Computed values

Mn₂CoNi in Pmmm, no. 47, biaxially strained by +1.5% in the (100) plane by PBE => volume per atom 11 A^3/atom
Hg₃SSeTe in P3m1, no. 156 by PET-OMat-S (machine-learned potential) (remark: without LO-TO splitting) => highest-frequency Γ mode without LO–TO splitting 244 1/cm